Pt2TiZrSi4 (Pm), Au-for-Pt substitution (AuPt) (site 1 of 2), 12.5% Au-doped by PBE -> density of states within about 0.4 eV of the Fermi level 0.443 states/eV per atom
demicheleite-(Cl) (bismuth sulfochloride), neutral Cl self-interstitial (Cl_i), periodic cell with 24 atoms by PBE+D4 -> net spin moment of the cell 0.919 μB, largest spin moment on one atom 0.289 μB
Pb2SnCGe2 (I-4m2) by PBEsol -> density of states within about 0.2 eV of the Fermi level 0.296 states/eV per atom
MgBe2Pb2S5(100) (C2/m), 12.9 Å slab by r2SCAN -> ionization energy 5.6 eV